NaCu5S3 (P6_322, #182) by PET-MAD corrected by r2SCAN, by classical dynamics => activation energy for Cu diffusion in the perfect crystal from MD with a DFT-corrected potential 1.52 eV